Calculated properties

[transition-state theory on r²SCAN+rVV10] bare Si-Co-Si-terminated CoSi₂(111) surface, reaction HfCl4 → HfCl3* + Cl* at a full inhibitor layer of aniline (bound by aniline → C6H6N* + H*; 3.6 per nm²), less one molecule per cell,, 1.10 nm² cell, gas at 10 Pa (remark: not checked against measurements; an unconfirmed saddle; with estimated vibrations): Arrhenius activation energy of the reaction from the adsorbed state (250 °C) = 0.29 eV, log10 of the prefactor of the reaction from the adsorbed state in s⁻¹ (250 °C) = 13.1, log10 of the rate constant of the reaction from the adsorbed state in s⁻¹ (250 °C) = 10.3, log10 of the reverse rate constant in s⁻¹ (250 °C) = 9.4, log10 of the forward rate per site in s⁻¹, ignoring the reverse reaction (250 °C) = 4.1
[transition-state theory on optB88-vdW//r²SCAN+rVV10] clean tungsten (110) surface, reaction Hf(NMe2)4 → C8H23HfN4* + H* (by C-H scission; Hf(NMe2)4 = tetrakis(dimethylamido)hafnium) at a full inhibitor layer of diethyl disulfide (bound by Et2S2 → 2 C2H5S*; 2.7 per nm²), less one molecule per cell,, 1.48 nm² cell, gas at 10 Pa (remark: not checked against measurements; an unconfirmed saddle; with estimated vibrations): Arrhenius activation energy of the reaction from the adsorbed state (250 °C) = 0.58 eV, log10 of the rate constant of the reaction from the adsorbed state in s⁻¹ (250 °C) = 3.0, log10 of the reverse rate constant in s⁻¹ (250 °C) = 2.9, log10 of the reaction probability per collision (250 °C) = -6.3